DFT results

Task: estimate the rev-vdW-DF2 result for In3TlK2Br6 in No. 5 (remark: doubtful: it includes the strain energy of another functional's geometry).
Answer: energy of mixing from KTl2Br3 and KIn2Br3 in the Immm structure 0.039 meV/atom